First-principles data

At the r2SCAN molecular dynamics level, the recoil ejection of SiF from the surface of H-passivated Si(111) (one H per top-layer Si) after substitution of F for H at 2.6 nm⁻² (single 7.678 eV recoil event, entire SiF fragment knocked perpendicularly away from the surface, initially held by 3 Si–Si bonds with its Si atom 1.62 Å lower than the highest atom, lateral cell area 1.15 nm², 0 K) shows a maximum atomic displacement in the slab as the SiF clears the surface of 0.15 Å.